Computed values

Formula, Symmetry, Case, Method, Volume [Å³/atom]
La₂OS₂, Ibam, -, r²SCAN+D3(BJ)-ATM, 22.3
gallium aluminum nitride GaAl₃N₄, Cm, ε_biax = -0.5% in the (001) plane, PET-OMAD-S (machine-learned potential), 10.6
Al₂Ag₂SSe₃, C2, +3.6% strain applied along the [100] axis, OFR2, 23.4
Ga2Al3P3As2, R3m, -1% biaxial strain in the (0001) plane, MACE-MPA-0 (machine-learned potential), 21.5
BaMgGa₃ intermetallic, I4̄m2, -, vdW-DF2, 27.3
Sc₆TeO₁₂, R3̄, -, HSE06, 11.3
Zn₂Mg₃Se₂Te₃, R3m, ε_biax = +1% in the (101̄0) plane, PET-MAD-S 1.6 (machine-learned potential), 29.2
ZrRuAg₂ intermetallic, P4/mmm, -, r2SCAN, 16.9